Calculated properties

DD-PBE0 on HSE06 geometries run on w-AlN, Ca-on-Al substitution (Ca_{Al}), charge 0, spin 1/2, about Cs symmetry, nucleus: Al with 4 N at 1.86 to 1.94 Å, 1.94 Å from the atom with the most spin (remark: the isotropic part lacks core polarization) finished: isotropic ²⁷Al hyperfine coupling a = -21.4 MHz, axial ²⁷Al hyperfine coupling b (A∥ = a + 2b) = 0.93 MHz
HSE06 run on α-Al2O3 [R-3c], Cr on Al's site, charge -1, spin 2, about C1 symmetry, nucleus: Al with 6 O at 1.86 to 1.99 Å, 3.46 Å from the atom with the most spin (remark: the isotropic part lacks core polarization) finished: isotropic ²⁷Al hyperfine coupling a = 2.72 MHz, axial ²⁷Al hyperfine coupling b (A∥ = a + 2b) = 0.59 MHz